First-principles data

| Compound | Symmetry | Theory | Density [g/cm³] | Energy above competing phases [meV/atom] | Cohesive energy [eV/atom] | States at Fermi level [per eV per atom] |
|---|---|---|---|---|---|---|
| B4OsV | P63/mmc | r2SCAN meta-GGA | 9.17 | 286 | 6.48 | 0.41 |